First-principles data

Br2CuO6 (space group P2_1)
functional: r2SCAN+U
formation energy: -0.06 eV/atom

Ag2S3Si (space group P2_1/c)
functional: AMSET without the carriers' screening of phonons (r2SCAN's bands fitted to HSE06's, with spin-orbit coupling)
mobility of electrons at 600 K by AMSET: 29 cm²/(V s)
peak power factor with electrons at 600 K by AMSET: 2.8 μW/(cm K²)
Seebeck coefficient with 10¹⁹ electrons per cm³ at 600 K by AMSET: -231 μV/K
peak figure of merit with electrons at 600 K for an assumed lattice: 0.15
mobility of electrons at 600 K by AMSET along the second-best axis: 29 cm²/(V s)
rate at which polar phonons scatter electrons in the pure crystal at 600 K: 197.7 per ps

K2O3Te (space group P-3)
functional: G0W0 from r2SCAN
computed excess of the least direct gap over the band gap by G0W0, before the exciton: 0.23 eV

ordered Sn0.25Ge0.75 (space group P-4m2), gap: HSE06
functional: an index that was given by hand
remark: with an index that was given by hand
mask's difference in best focus between two pitches: 10.8 nm
thickness for an optical density of 3 at 193 nm: 46 nm
contrast of the mask's dense lines: 92.1 %
film's refractive index n at 193 nm: 1.30
film's extinction coefficient k at 193 nm: 2.37

CoScTe (space group F-43m)
functional: r2SCAN
density: 7.05 g/cm³
energy above competing phases: 148 meV/atom
cohesive energy: 4.45 eV/atom

monazite LaO4P
functional: r2SCAN
formation energy: -3.30 eV/atom
observed: formation enthalpy = -1912.5 kJ/mol (monoclinic, 298 K)

S2SbSc3 (space group C2/c)
functional: r2SCAN
bulk modulus: 87 GPa

AgCaF4 (space group I4/mcm)
functional: r2SCAN
formation energy: -2.80 eV/atom

AsBeGeP (space group Cc), (010) facet
functional: r2SCAN+rVV10
ionization potential: 5.41 eV

ilmenite BiNaO3 (space group R-3)
functional: r2SCANh
formation energy: -1.24 eV/atom

LiSr4In3 (space group R-3m), (11-20) surface
functional: r2SCAN+rVV10
work function: 3.09 eV

rock-salt TiC (space group Fm-3m)
functional: HSE06 with spin-orbit coupling
separation of the Weyl points nearest the Fermi level by HSE06: 0.00 Å⁻¹
log10 of the conduction electrons per cm³ at 300 K by HSE06: 21.3

In2S6Ta3 (space group P-62m)
functional: r2SCAN
width of the hyperbolic range of photon energy: 0.00 eV
chroma C*: 9
lightness L*: 67.1
redness a*: 1
yellowness b*: -9
least plasma energy over polarisations: 1.22 eV

CuIn2Sc (space group I4/mmm)
functional: phonons alone in r2SCAN, at 300 K
mean free path of electrons at 300 K in r2SCAN, with any correction for spin-orbit coupling: 13.1 nm
phonon-limited resistivity at 300 K: 14.07 μΩ cm

Ti2ZnN (space group P63/mmc)
functional: the RPA on formation and cohesion (on r2SCAN's orbitals)
remark: from hcp Ti
formation energy by the RPA: -1.03 eV per atom

H6Na2O6Pt (space group R-3)
functional: r2SCAN+rVV10
bulk modulus: 37 GPa

BeHgSi2As4 (space group I-4)
functional: ensemble Monte Carlo (on r2SCAN's valleys corrected by HSE06)
maximum drift velocity of electrons: 0.659 10⁷ cm/s
field at which electrons reach 90% of their maximum velocity: 41 kV/cm
electron mobility along the field by Monte Carlo: 350 cm²/(V s)
mean energy of electrons at 100 kV/cm: 0.174 eV
mean velocity of electrons over their first 50 nm at 100 kV/cm: 0.74 10⁷ cm/s
drift velocity of electrons at 100 kV/cm: 0.63 10⁷ cm/s

L11 AgSbTe2
functional: optB86b-vdW
density: 7.20 g/cm³
energy above competing phases: 5 meV/atom
states at Fermi level: 0.29 per eV per atom
observed: AgSbTe2 (Fm-3m): density = 7.12 g/cm³ (X-ray density)

Cl3La4P2 (space group P-3m1)
functional: r2SCAN with the coupling to phonons
Sommerfeld coefficient γ in r2SCAN, with any correction for spin-orbit coupling: 16.11 mJ/(mol K²)

SrAg4Cd (space group Cmmm), (130) surface
functional: r2SCAN
work function: 3.60 eV

Ni9U2Y (space group R-3m)
functional: r2SCAN, with independent particles
film's extinction coefficient k at 193 nm: 2.18
film's refractive index n at 193 nm: 1.16

ordered ZnTe0.25Se0.5S0.25 (space group I-42m)
functional: r2SCAN
lattice thermal conductivity along a at 300 K by the Boltzmann equation in r2SCAN: 12.46 W/(m K)
lattice thermal conductivity along b at 300 K by the Boltzmann equation in r2SCAN: 12.46 W/(m K)
lattice thermal conductivity along c at 300 K by the Boltzmann equation in r2SCAN: 12.80 W/(m K)
free path beyond which half of the heat is carried at 300 K by the Boltzmann equation in r2SCAN: 180.3 nm
mean lattice thermal conductivity with one isotope of each element at 300 K by the Boltzmann equation in r2SCAN: 13.13 W/(m K)
share of the heat-carrying phonons' scattering that is by four-phonon collisions at 300 K by the Boltzmann equation in r2SCAN: 14.1 %

Ca2O8Sn3 (space group C2/m)
functional: r2SCAN+rVV10
bulk modulus: 125 GPa

BrCsO4 (space group I4_1/amd)
functional: r2SCAN
density: 3.78 g/cm³
energy above competing phases: 256 meV/atom
cohesive energy: 2.67 eV/atom

Br5CoCs3 (space group I4/mcm)
functional: r2SCAN+U
density: 3.98 g/cm³
energy above competing phases: -5 meV/atom

Zr4Fe2N (space group Fd-3m)
functional: r2SCAN
volume: 16.4 Å³/atom

BiSc3Te2 (space group R-3m)
functional: r2SCAN+rVV10
magnetic moment: 0.00 μB/atom

GeSSe (space group I2_12_12_1), temperature: 300
functional: Boltzmann equation in r2SCAN
mean lattice thermal conductivity in r2SCAN at 300 K: 4.6 W/(m K)
lattice thermal conductivity in its worst direction at 300 K by the Boltzmann equation in r2SCAN: 3.99 W/(m K)
ratio of the best direction's lattice thermal conductivity to the worst's at 300 K by the Boltzmann equation in r2SCAN: 1.44
mean width of the phonons, as a share of their frequency, at 300 K by the Boltzmann equation in r2SCAN: 0.84 %
share of the lattice thermal conductivity that is tunnelling between modes at 300 K by the Boltzmann equation in r2SCAN: 1.13 %

As3Si3Ti10 (space group P-62m)
functional: r2SCAN
phonon-limited resistivity at 300 K along the best direction in r2SCAN: 34.08 μΩ cm

GeSe2Sr (space group Pmc2_1)
functional: r2SCAN+rVV10
volume: 25.8 Å³/atom

Bi6VO12 (space group R-3)
functional: r2SCAN
density: 8.90 g/cm³
energy above competing phases: 102 meV/atom
cohesive energy: 4.16 eV/atom
states at Fermi level: 0.44 per eV per atom

La5Pb3C (space group P63/mcm)
functional: r2SCAN, intrinsic part, bands filled at 300 K
remark: without its moments
spin Hall conductivity in r2SCAN with the spin along its own flow: 93 ħ/e S/cm
spin Hall conductivity in r2SCAN: 221 ħ/e S/cm